diffusion of the Si vacancy along the coincidence interface of Si-terminated CoSi2(111) with bcc Ta(110), matched at 5:8 surface cells, rotated by 24.7°, Ta strained by 0.5% and -1.5%
functional: r²SCAN
remark: this method missed its lab check; an idealized interface
migration barrier in the easiest direction minus the bulk's, plus the segregation energy: -1.10 eV

aqueous [Ti(C2O4)(H2O)4]⁺, octahedral, doublet, ligand bound by 2 carboxyl O; ligand, in any protonation state: oxalate
functional: B3LYP-D4/C-PCM with 12 explicit outer waters
average bond distance between Ti and the carboxyl O of the ligand: 2.048 Å
mean titanium–oxygen distance for inner-sphere water ligands: 2.070 Å
number of H-bonds donated to outer-shell waters: 8
number of H-bonds accepted from outer-shell waters: 4

amorphous Sc2O3 network, one He atom, at one cell's bottleneck, in a ring of 3 Sc and 3 O atoms, centred 1.82 Å from the nearest atom of the undisturbed glass, closest contact He to O 2.01 Å, at the transition state
functional: r²SCAN+rVV10
remark: a learned potential made the glass
atoms-in-molecules (AIM) charge on helium: -0.05 e
maximum atomic displacement of the glass: 0.39 Å
glass strain energy: 0.37 eV

HfC (space group No. 225), Ta diffusion by exchange with a vacancy, on Hf's site, paired with a vacancy of Hf
functional: r²SCAN
Bader charge of Ta in the lowest-energy configuration: 1.87 e
magnetic moment of Ta in the lowest-energy state: 0 Bohr magnetons
relaxation volume in the lowest-energy state: -0.9 Å3
shortest Ta-C distance in the lowest-energy state: 2.09 Å

diamond(111):H at full coverage (one H per topmost C atom), ordered monolayer of the alkene C8H8 (C-H* + R-CH=CH2 → C-CH2CH2R*, R = phenyl)
functional: rev-vdW-DF2
remark: not checked against measurements; a small difference, which magnifies errors
reaction energy per additional molecule as coverage goes from 3.65 to 4.56 nm⁻² (negative if favourable): -1.2 eV
reaction energy per additional molecule as coverage goes from 4.56 to 5.21 nm⁻² (negative if favourable): 2.6 eV

perovskite phase of GdScO3, (111) film at -2% biaxial strain, space group P21/c
functional: r²SCAN+rVV10
remark: not checked against measurements; 4f levels left out
fractional contribution of oxygen to the valence band edge: 0.94
fractional contribution of gadolinium to the valence band edge: 0.05
Sc character of the CBM: 0.77
Gd character of the CBM: 0.14
O character of the CBM: 0.08

Cl-modified Ge(100) (3.1 Cl atoms/nm² added to the clean p(2×2) buckled-dimer surface), recoil ejection of GeCl from the surface, kick along the outward normal to the group GeCl as a whole, which has 3 Ge-Ge bonds to the surface and whose Ge lies 2.03 Å below the highest atom, 1.28 nm² cell at 0 K
functional: r²SCAN
average Ge–Ge bond distance to the substrate before the kick: 2.48 Å
d_Ge–Cl (intragroup, before kick): 2.17 Å
Q_Bader(group) before recoil: -0.05 e

hydroxylated monoclinic (-111) HfO2 with surface densities of 2.3 × 10¹⁴ cm⁻² terminal OH, 2.3 × 10¹⁴ cm⁻² bridging OH and 2.3 × 10¹⁴ cm⁻² H2O, N atom (in C6H19HfN3; bonded to 2 C and Hf, and to Hf of the surface) of reacted Hf(NMe2)4 (split into C6H19HfN3 (with H from the slab, on Hf and O) and C2H7N (with H from the slab, with no bond to the surface)), coverage 0.76 per nm²
functional: HSE06 ΔSCF on r²SCAN+rVV10 geometries
remark: its lab check passed, but had no case like this; other products may be lower
N 1s core ionization energy (relative to the vacuum level of the surface with no adsorbate, calibrated using one experimental peak): 402.89 eV

Au(100) surface carrying 0.7 adsorbed fluorine atoms per nm², with no termination before adsorption, reaction 1/2 F2(g) → F(surface), 1.34 nm² cell
functional: r²SCAN+rVV10
remark: this method missed its lab check
mean energy of reaction for building up this coverage from zero: -2.26 eV

Rh(acac)(CO)2 adsorbed on Rh(111) precovered with 7.6 CO per nm², 1.57 nm² cell, acac: acetylacetonate
functional: rev-vdW-DF2
nearest-neighbor distance from adsorbate Rh to surface Rh: 2.60 Å
shortest C–Rh bond length between adsorbate and surface: 1.94 Å
longest intra-adsorbate C-C bond length: 1.50 Å
largest Rh-O bond length inside the adsorbate: 2.02 Å
largest C-O bond length inside the adsorbate: 1.29 Å
largest Rh-C bond length inside the adsorbate: 2.08 Å

bare InN(10-10), reaction SiH4(g) → SiH3* + H* (dissociative adsorption; SiH3 goes to the In atom and H to the N atom) at two top atoms that face each other across a trough (bare In and bare N), 1.61 nm² cell
functional: r²SCAN+rVV10
remark: not checked against measurements
adsorption energy before reaction, E(adsorbed) − E(separated): -0.47 eV
reaction energy relative to the separated reactants, product at the best site found: -2.06 eV

hydroxylated α-Al2O3(1-102) (4.1 terminal OH/nm², 4.1 bridging OH/nm²), band of the bend of OH bonded to three Al (the 3rd highest in wavenumber of 4 such; one mode per cell) at the reacting site after the step O-H* + HfCl4 → O-HfCl3* + HCl, 1.2 nm² cell
functional: PBEsol
remark: not checked against measurements; the product may have lower forms; rough, from few k-points
infrared intensity per cell, sum of the two in-plane polarizations: 250 km/mol

(10-10) surface of AlN, otherwise clean, reaction B(C2H5)3(g) + NH2* → NH(B(C2H5)2)* + C2H6(g) (exchange with a surface group; the two bonds swap partners) at a surface Al atom, a neighbouring N bears H, 1.23 nm² cell
functional: r²SCAN+rVV10
remark: its k-points omit Γ, so the gap may be too wide
calculated thin-slab band gap including surface states before the reaction: 3.15 eV
calculated band gap Eg of the thin slab with surface states at the transition-state geometry: 2.95 eV
calculated HOMO–LUMO gap of the thin slab after reaction (including surface states, any gaseous by-product removed): 3.21 eV

MoN (space group No. 62), Br hopping between interstitial positions, at rest Br takes a site of N and pushes that atom out
functional: RPBE on rescaled r²SCAN geometries
remark: not checked against measurements; the small cell strains the interstitial, raising its energy; the small cell strains the saddle, raising its energy; the barrier along one axis is at rougher settings; one hop wasn't confirmed by a DFT saddle, so a barrier may be higher; a lower path may have been missed
diffusion barrier along [010] without ZPE correction: 4.49 eV
migration energy Em along [010] including r2SCAN ZPE: 4.48 eV

N_O defect near the interface between amorphous Al2O3 and the amorphous InGaZnO4 beneath it, 1.4 Å into the amorphous Al2O3 from interface 2, at a site bonded to 3 Al
functional: TASK
remark: one site in one model; a metastable level in HSE06; the glass itself may hold the carrier; includes a wider rearrangement of the stack; not converged with the cell's size; the same calculation in HSE06 missed its lab check
(+3/+2) charge transition level above the a-InGaZnO4 VBM: 0.97 eV

TaB2 (space group P6/mmm), interstitial Ni
functional: r²SCAN
remark: not checked against measurements; the ideal crystal is unstable in this method; it pushes an atom of B off its site
E_sol(Ni) vs. bulk Ni: 4.15 eV

hydroxylated (-111) surface of monoclinic ZrO2 with 4.5 bridging OH groups per nm², I atom (bonded to Si) of intact adsorbed SiH2I2, coverage 0.75 per nm²
functional: PBEsol ΔSCF on r²SCAN+rVV10 geometries
remark: its lab check passed, but had no case like this; at best metastable, as a reacted form is lower; a bond of the surface opens
I 3d5/2 core ionization energy (relative to the vacuum level of the surface with no adsorbate, calibrated using one experimental peak): 623.37 eV

initially clean GaN(10-10) with 9.1 adsorbed HBr molecules per nm², 0.99 nm² cell
functional: r²SCAN+rVV10
remark: a rebuilt layer, which a real surface needn't reach
Q_Bader (mean) of added Br bound to 1 Ga: -0.52 e
mean length of the Br-Ga bonds formed by added Br with Ga coordination number 1: 2.295 Å

oxidation of the Si–Si bond in the silicon cluster model Si(SiH3)(OH)2-SiH3 by HO2⁻ in aqueous solution, 2 further explicit waters, etchant at 1 mol/L, multistep oxidation
functional: ωB97M-V/SMD//B3LYP-D4
remark: this method missed its lab check; the change with temperature is unreliable
Gibbs energy of activation at 80 °C taken as the largest increase from the reactants or any preceding minimum: 24.7 kJ mol⁻¹
log10(k_Eyring/s⁻¹) per bond at 80 °C with 1 mol/L etchant: 9.2

normal Hf-O bond in the near-interface region of HfO2 on Ge(001), 1.8 Å into the amorphous HfO2 from interface 1, the upper (001) face of Ge against HfO2, total charge 0, reaction: Hf-O + H2 → Hf-H + H-O
functional: RPBE
remark: one path at one site in one model; an end point may not be fully relaxed; not checked against measurements
EIS − E(site⁰) − E(H2, gas): 0.63 eV
final-state energy on the reaction path, measured from the unreacted neutral site and isolated H2: 1.55 eV

non-crystalline In–Ga–Zn oxide with [In]:[Ga]:[Zn] = 4:1:1, In atom (with a share of the trapped electrons; neighbours O at 2.09, 2.13 and 2.16 Å; nearest metal In at 2.85 Å; 2.69 Å from the defect) at interstitial H (charge -1; as a hydroxyl; nearest metals Ga at 2.4 Å, In at 2.7 Å, In at 2.7 Å, In at 2.9 Å and In at 3.1 Å)
functional: HSE06 ΔSCF on r²SCAN geometries
remark: not checked against measurements; a learned potential made the glass; metals trap two of the electrons, and in HSE06 such forms are almost never as stable as charge +1; includes a lasting rearrangement of the glass; without the cell's charged background, about 0.2 eV higher per unit of positive charge
In 3d XPS binding energy shift vs. the mean over In atoms in the defect-free film: 0.64 eV

AbA BcB-stacked Janus bilayer WSSe (Se-W-S/S-W-Se), under a vertical pressure of 2 GPa, sites lettered from the bottom, anions in capitals
functional: rev-vdW-DF2
remark: not checked against measurements; sensitive to the choice of valence shells
spacing of the atomic planes bounding the van der Waals gap: 2.814 Å

α-cristobalite SiO2(101) with a single-silanol density of 4.9 nm⁻², band of the O-H stretch of hydrogen-bonded OH bonded to Si (the lower in wavenumber of 2 such; one mode per cell) at the reacting site after the step O-SiMe3* + SiH2(NEt2)2 → O-SiH2(NEt2)* + SiMe3(NEt2) (earlier: SiMe3(NMe2) binds at O-H and loses NMe2 as HNMe2), 1.6 nm² cell
functional: r²SCAN+rVV10
remark: not checked against measurements; the product may have lower forms
IR intensity per cell from the dynamic dipole normal to the surface: 610 km/mol

Al-doped rutile TiO2 with 2 Al replacing Ti and 1 O vacancy per 8 formula units, lowest arrangement found, (110) film strained 50% of the way to the lattice of IrO2, space group Cm, the ideal rutile cell's axes a ≤ b
functional: r²SCAN+rVV10
remark: not checked against measurements; the film keeps a shear from its dopants' order
cell parameter a: 4.491 Å
unit cell parameter b: 4.491 Å
cell parameter along the c axis: 3.058 Å

MFM capacitor at V = 0 (film: Pca21 Hf0.5Zr0.5O2 (001), both electrodes: ZrN (111) with N termination), 8 cation planes thick, ordered alloy, rock-salt ZrN strained to fit the film, abrupt single-domain model, polarization counted from cubic fluorite
functional: r²SCAN+rVV10
remark: not checked against measurements; the electrode is strained by up to 6.7%; an electrode reconstructed
Pz(mid-film structure) − Pz(cubic fluorite) at zero field: 59.5 μC/cm²
electric flux density at the center of the film: 60.8 μC/cm²
out-of-plane strain at the film center relative to bulk with the same in-plane lattice parameters: -0.4 %

one additional N atom incorporated in an amorphous Ta50N32O18 matrix, mean over cells
functional: r²SCAN
remark: not checked against measurements; a cell of the glass isn't fully settled; the settled glass's own saddles weren't calculated, which makes the barrier unsure; an unconverged hop may be higher; exchange with the host's own atoms wasn't searched, and may be easier; a learned potential made the glass
zero-point vibrational correction to EP from N2 gas: 0.01 eV

[V(C3H2O4)(H2O)4]⁺(aq), octahedral, triplet, ligand bound by 2 carboxyl O; ligand, in any protonation state: malonate
functional: B3LYP-D4/C-PCM with no outer waters
shortest V–ligand bond distance among the carboxyl O donors: 1.922 Å
longest V–O(carboxyl) bond length: 1.935 Å
shortest V–O(water) distance: 2.065 Å
longest V–water bond distance: 2.077 Å

a 4-layer stack of GaS in AbbA CaaC AbbA BccB stacking, sites lettered from the bottom, anions in capitals
functional: HSE06 on r²SCAN+rVV10 geometries
remark: not checked against measurements
share of the CBM partial charge density in layer 1 from the bottom: 9 %
share of the CBM partial charge density in layer 2 from the bottom: 38 %
share of the CBM partial charge density in layer 3 from the bottom: 38 %
share of the CBM partial charge density in layer 4 from the bottom: 16 %

Mo (space group Im-3m), randomly placed Sb atoms on Mo sites, 12.0 per 100 lattice sites
functional: PBEsol
electronic density of states at the Fermi energy, N(EF): 0.59 states/(eV atom)

amorphous In-Ga-Zn oxide (In:Ga:Zn = 3:1:1), O atom (bonded to 3 In and 1 Zn; to 3 In without the defect; 3.33 Å from the defect) at an O vacancy (charge 0; the missing O was bonded to 3 In and 1 Zn; nearest metals In at 1.8 Å, In at 2.1 Å, Zn at 2.4 Å, In at 2.4 Å and Ga at 2.9 Å)
functional: HSE06 on r²SCAN geometries
remark: such values missed their lab check; a learned potential made the glass
¹⁷O quadrupole coupling constant (C_Q): 2.88 MHz

pre-reactive complex for the protonolysis reaction Mo(OH)2F4 + H2O → Mo(OH)3F3 + HF in the gas phase, singlet
functional: PBE0-D3(BJ)//ωB97X-D3(BJ)
remark: not checked against measurements
ΔH(298 K) relative to separated reactants: -48.6 kJ mol⁻¹

the aqueous oxidation of the Si-H bond of SiH2(NH2)-H (a cluster model of hydrogen-rich nitride or polysilazane) by H2O2, 3 further explicit waters, etchant at 1 mol/L, multistep oxidation
functional: ωB97M-V/SMD//B3LYP-D4
remark: this method missed its lab check; no saddle was found, so a constrained structure stands in for it
electronic energy of the first transition state (Si-O bond formation) relative to the separated reactants: 21.0 kJ mol⁻¹